DFT results

With r2SCAN + one-dimensional multiphonon theory with HSE06 coupling, we obtain for Ta on Hf's site in HfO2 (space group Pca21) (net spin 0 μB at charge -3 and 1 μB at charge -4) (remark: the repulsion is overstated; such values missed their lab check badly, and real capture can be far faster) an electron capture cross section by direct multiphonon emission at 300 K for the defect in charge state -3 of 2.7e-22 cm².